Simulation summary

Calculations on monoclinic Zn₃Ni₂Sc₂ (space group C2/m) with DFT-r2SCAN yield a formation enthalpy of -0.39 eV/atom.

With DFT-HSE06, we obtain for NaUBr4 (space group C2/m) a theoretical energy gap of 2.01 eV.

With DFT-r2SCAN, we obtain for hexagonal Sn₃PtPdRhLa₃ (space group P6̄) an imaginary part of the interband dielectric function at 3 eV of 14 and an imaginary part of the interband dielectric function at 5 eV of 8.8.

With r2SCAN+rVV10, we obtain for orthorhombic germanium(II) bromide (space group Cmce) an electron band mass of 0.40 m₀.

Calculations on V8Ga2C3N3 (space group P-3m1) with DFT-r2SCAN yield a total magnetic moment per atom of 0.00 Bohr magnetons per atom.

With r2SCAN+rVV10, we obtain for monoclinic Au₃Ge₂Bi₂ (space group C2/m) an abs. cross section per particle volume (small sphere in water, 400–700 nm) of 14 μm²/μm³ and an abs. cross section per particle volume (small sphere in water, 700–1350 nm) of 3.2 μm²/μm³.

With DFT-r2SCAN, we obtain for hexagonal Sn₂Pd₄LaBa (space group P6̄m2) (remark: metallic, and in good metals electrons carry most of the heat) a K/G of 2.53, a longitudinal sound velocity of 3.54 km/s, a sound velocity v_T (shear mode) of 1.80 km/s, a mean acoustic wave velocity of 2.02 km/s, a Debye characteristic temperature of 208 K and a minimum lattice thermal conductivity κ_min of 0.48 W m⁻¹ K⁻¹.

With DFT-r2SCAN, we obtain for rhombohedral Bi₂Ag₉Ca (space group R3̄m) a magnitude of the Bi quadrupole coupling constant of 165 MHz and a Bi NQR frequency ν_NQR (highest line) of 27.6 MHz.

With DFT-r2SCAN, we obtain for NbMnNi6 (space group P4/mmm) a total magnetic moment per atom of 0.64 Bohr magnetons per atom.

Calculations on cubic GaAgLaCa (space group F4̄3m) with DFT-r2SCAN yield a shortest Ca–Ag distance of 3.24 Å, a shortest La–Ag distance of 3.24 Å and a shortest La–Ga distance of 3.24 Å.

Calculations on BaTbIO6 (space group P312) with r2SCAN shifted to the HSE06 gap yield an ordinary-ray index of refraction at a wavelength of 589 nm of 1.82 and a refractive index along the c axis at 589 nm of 1.76.

With DFT-r2SCAN, we obtain for orthorhombic SnPbMg₂K₄ (space group Amm2) a hole eff. mass (b direction) of 0.55 m₀, a m*_h,a of 0.94 m₀ and an effective mass of holes in the c direction of 3.5 m₀.

With DFT-r2SCAN, we obtain for tetragonal Au₃FeTi₈ (space group P4/mmm) a total magnetic moment per atom of 0.00 Bohr magnetons per atom.

With DFT-r2SCAN, we obtain for tetragonal Au₄CuPd₅ (space group P4/mmm) a Pd 4d partial density of states at the Fermi level per eV per Pd atom of 0.61, a Cu 3d partial density of states at the Fermi level per eV per Cu atom of 0.30 and an Au 5d partial density of states at the Fermi level per eV per Au atom of 0.13.

Calculations on orthorhombic PdCa₄N₂ (space group Cmcm) with DFT-r2SCAN yield a bulk modulus B_0 of 66 GPa.

With r2SCAN shifted to the HSE06 gap, we obtain for Li4NdTm3Se8 (space group R-3m) (remark: 4f levels left out) a theoretical blueshift of the absorption onset from the bandgap of 0.97 eV, a direct-transition absorption onset at α = 10 × 10⁴ cm⁻¹ of 3.51 eV, a linear absorption coefficient (direct transitions, 589 nm) of 0.00 per μm and a maximum theoretical PV efficiency for a 0.5-micrometer-thick absorber (direct absorption only) of 3.8 %.

With r2SCAN+rVV10, we obtain for rhombohedral BaNa₂Rb₂Sb₂ (space group R3̄m) a magnitude of the Na quadrupole coupling constant of 2.42 MHz, a Na NQR frequency ν_NQR (highest line) of 1.21 MHz, an electric field gradient V_zz at Ba of 4.71 ×10²¹ V/m², an asymmetry parameter of the electric field gradient at Ba of 0.00, a magnitude of the Ba quadrupole coupling constant of 26.9 MHz and a Ba NQR frequency ν_NQR (highest line) of 13.4 MHz.

With r2SCAN with spin–orbit coupling, we obtain for monoclinic Zn₂RbCs₃Ge₂ (space group Pm) a r2SCAN-calculated gap including spin-orbit effects of 0.65 eV.

With r2SCAN+rVV10, we obtain for orthorhombic Cs₃ZnNO₃I₄ (space group Pnma) an average net Bader charge per Cs atom of 0.85 e, an average net Bader charge per Zn atom of 0.81 e, an average net Bader charge per N atom of 0.88 e, an average net Bader charge per I atom of -0.61 e and an average net Bader charge per O atom of -0.60 e.

With DFT-r2SCAN, we obtain for CaY3Ru (space group P21/m) an electric field gradient V_zz at Ca of -1.21 ×10²¹ V/m², an asymmetry parameter of the electric field gradient at Ca of 0.14, a magnitude of the Ca quadrupole coupling constant of 1.19 MHz, a Ca NQR frequency ν_NQR (highest line) of 0.255 MHz, an electric field gradient V_zz at Ru of -5.72 ×10²¹ V/m² and an asymmetry parameter of the electric field gradient at Ru of 0.29.

Calculations on rhombohedral BaTl₃Rb₃I₈ (space group R3̄m) with r2SCAN+rVV10 yield a shortest Ba–I distance of 3.44 Å, a shortest Tl–I distance of 3.50 Å and a shortest Rb–I distance of 3.62 Å.

With DFT-HSE06, we obtain for rhombohedral CoNa₃K₃Br₈ (space group R3̄m) a theoretical energy gap of 4.04 eV.

With r2SCAN+U+rVV10, we obtain for triclinic Mn₄Co₂CaO₁₂ (space group P1) a m_h* normal to the bc plane of 2.8 m₀ and a hole eff. mass (b direction) of 3.2 m₀.

Calculations on Ba4As2O (space group I4mm) with r2SCAN+rVV10 shifted to the HSE06 gap yield a theoretical blueshift of the absorption onset from the bandgap of 0.03 eV, a direct-transition absorption onset at α = 10 × 10⁴ cm⁻¹ of 2.30 eV, a linear absorption coefficient (direct transitions, 589 nm) of 7.9 per μm and a maximum theoretical PV efficiency for a 0.5-micrometer-thick absorber (direct absorption only) of 31.3 %.

With r2SCAN+rVV10, we obtain for monoclinic TiAgCsTe₃ (space group P2₁/m) an average net Bader charge per Cs atom of 0.76 e, an average net Bader charge per Ag atom of 0.06 e, an average net Bader charge per Ti atom of 1.54 e and an average net Bader charge per Te atom of -0.79 e.

Calculations on orthorhombic Mn₂Zn₃O₇ (space group Cmc2₁) with r2SCAN+U yield a mean Mn spin moment together with the spin it induces in its surroundings of 3 μB.

Calculations on tetragonal Zn₃CoHf₄ (space group P4/mmm) with DFT-r2SCAN yield a Hf 5d partial density of states at the Fermi level per eV per Hf atom of 1.04, a Co 3d partial density of states at the Fermi level per eV per Co atom of 0.42 and a Zn 3d partial density of states at the Fermi level per eV per Zn atom of 0.015.

With DFT-r2SCAN, we obtain for triclinic CuPbTl₂F₆ (space group P1̄) an electron band mass of 11.00 m₀.

With DFT-r2SCAN, we obtain for cubic Fe₂Ta (space group Fd3̄m) a D(E_F) with spin-orbit interaction of 0.88 per eV per atom and a cohesive energy with SOC of 5.66 eV/atom.

Calculations on orthorhombic AlHfMg₁₄ (space group Amm2) with DFT-r2SCAN yield an average net Bader charge per Mg atom of 0.55 e, an average net Bader charge per Hf atom of -4.28 e and an average net Bader charge per Al atom of -2.54 e.

Calculations on Nb5Ru6Pd (space group Immm) with DFT-r2SCAN yield an electric field gradient V_zz at Pd of 2.45 ×10²¹ V/m², an asymmetry parameter of the electric field gradient at Pd of 0.03, a magnitude of the Pd quadrupole coupling constant of 39.2 MHz and a Pd NQR frequency ν_NQR (highest line) of 11.7 MHz.

Calculations on monoclinic CoSr₂PoO₆ (space group P2₁/c) with r2SCAN+U yield a density-of-states mass of conduction electrons of 0.62 m₀, an electron effective density of states (Nc) at 300 K of 1.2e+19 per cm³, a ΔE to next CB (same spin) of 1.06 eV, a hole eff. mass of 1.4 m₀, an effective hole mass for density of states calculations of 2.5 m₀ and a hole effective density of states (Nv) at 300 K of 1e+20 per cm³.